DFT results

crystal	system	functional	remark	reaction energy with each species adsorbed separately [eV]
elementary step CO2* → CO* + O* on O-covered Ru(0001) with 9.8 preadsorbed O atoms per nm²	surface cell area 1.02 nm²	optB88-vdW//rev-vdW-DF2	not checked against measurements	-0.37
the reaction Mo(C6H6)(CO)* → Mo(CO)* + C6H6* on Mo(110) precovered with 8.0 O per nm²	1.12 nm² cell	rev-vdW-DF2	this method puts whole depositions too far uphill; the layer rearranges into a higher form than its reference, and a lower one may exist	0.54